Formula	Case	Theory	Remark	Free energy change of the reaction at 25 °C with every gaseous species at 1 bar [eV]	Free energy change of the reaction at 400 °C with every gaseous species at 1 bar [eV]	Free energy change of the reaction at 900 °C with every gaseous species at 1 bar [eV]
glassy Zn2SiO4	reaction Zn-O + HF → Zn-F + H-O of one molecule with one Zn-O bond, single representative site, r(Zn–O) = 2.05 Å, 4 O on the attacked Zn, 1 Si + 2 Zn on the leaving O, angles to the bond 104°/116°	r2SCAN+rVV10	this method missed its lab check on reaction energies; a learned potential made the glass; other bonds change too; the search is unsure in glasses with a metal	1.16	1.75	2.53